Calculations on Cu4PtU in F-43m with r²SCAN0 (remark: doubtful) yield a theoretical band gap Eg of 1.30 eV. Calculations on titanium dioxide in Pnma with revTPSS yield a theoretical band gap Eg of 3.08 eV. As measured, TiO2 (phase not stated) has a band gap of 3.0 eV (bulk). With HSE06, we obtain for CuRh2Pd2 in Cmcm a theoretical band gap Eg of 0.00 eV. With v2-sregTM, we obtain for In2RhV5 in P-4m2 a theoretical band gap Eg of 0.00 eV. With GGA-PBEsol, we obtain for Hg2Cd2MgSe5 in C2 (remark: doubtful: it relaxed to a cell whose proportions differ from the given one's by over 8%) a theoretical band gap Eg of 0.17 eV. With B1WC, we obtain for InCd2NaS4 in Fmm2 a theoretical band gap Eg of 2.53 eV. With HSE06, we obtain for BiAgCuF8 in Cm (-2.25% uniaxial strain along [100]) (remark: doubtful: the k-points may have missed a band edge, or a crossing of bands) a theoretical band gap Eg of 1.58 eV. Calculations on Pd5Co in Cmmm with WC yield a theoretical band gap Eg of 0.00 eV. Calculations on CuIrRuNb in Pmmm (+1.2% biaxial strain in the (001) plane) with optB88-vdW yield a theoretical band gap Eg of 0.00 eV. With GGA-PBEsol, we obtain for Co4FeV3 in I4/mmm (at 5 GPa) a theoretical band gap Eg of 0.00 eV. With GGA-PBEsol, we obtain for Ru2PO5 in I4_1/amd a theoretical band gap Eg of 0.00 eV. With vdW-DF2, we obtain for PdPtNi2Ge2 in P4mm a theoretical band gap Eg of 0.00 eV. Calculations on CoCaGe in P4/nmm with LAK yield a theoretical band gap Eg of 0.00 eV. With HSE06+D3, we obtain for ZrS3 in Cmcm (+0.5% uniaxial strain along [001]) a theoretical band gap Eg of 1.91 eV. As measured, unstrained ZrS3 (monoclinic, P21/m) has an optical gap of 2.17 eV (single crystal, optical transmission). With r²SCAN, we obtain for Zn4HgS5 in I-4 a theoretical band gap Eg of 1.91 eV. Calculations on CuIrHf in Cmcm with OFR2 yield a theoretical band gap Eg of 0.00 eV. Calculations on BiYBa4O8 in Cmmm with mBJ yield a theoretical band gap Eg of 2.81 eV. Calculations on Hf5Mn4Cu in P4/mmm (+2.4% uniaxial strain along [110]) with GGA-PBEsol yield a theoretical band gap Eg of 0.00 eV. With SCAN, we obtain for WNbGe2Si2 in C2/m (at 5 GPa) a theoretical band gap Eg of 0.00 eV. With GGA-PBEsol, we obtain for Cu5Ta in Cmmm a theoretical band gap Eg of 0.00 eV. With DD-r²SCANH, we obtain for C8H6S2 in P2_1/c (-1.5% uniaxial strain along [001]) a theoretical band gap Eg of 4.77 eV. Calculations on PtRuBaO6 in P312 with HSE06 yield a theoretical band gap Eg of 0.00 eV. With SCAN, we obtain for K2NiF4-type Ca2GeO4 in I4/mmm a theoretical band gap Eg of 3.79 eV. With LDA, we obtain for post-aragonite calcium carbonate in Pmmn a theoretical band gap Eg of 4.13 eV. With r²SCAN+D3(BJ), we obtain for PtVSe2Te2 in Cm (spins parallel) a theoretical band gap Eg of 0.00 eV. With GGA-PBEsol, we obtain for Cr2GeN in P6_3/mmc a theoretical band gap Eg of 0.00 eV. With GW (G₀W₀@r²SCAN), we obtain for GaHgCl4 in P-1 a theoretical band gap Eg of 5.19 eV. With HSE06+D3(BJ), we obtain for C5H5NO3 in Pnma (at 4 GPa) a theoretical band gap Eg of 4.71 eV. Calculations on NiAl in C2/m (+3% biaxial strain in the (001) plane) with HSE06 yield a theoretical band gap Eg of 0.00 eV. Experiment gives unstrained NiAl (CsCl structure, Pm-3m) a band gap of 0 eV (metallic, no gap). With HISS, we obtain for InNi2U in Fm-3m (+2.4% biaxial strain in the (001) plane) a theoretical band gap Eg of 0.00 eV. As measured, unstrained InNi2U (MnCu2Al type, Fm-3m) has a band gap of 0 eV (a metal, no gap). With DD-RSH-CAM, we obtain for PbPtZr in F-43m a theoretical band gap Eg of 0.88 eV. Calculations on MgCu2Sr2O2Se2 in I4/mmm (at 16 GPa) with HSE06 yield a theoretical band gap Eg of 3.08 eV.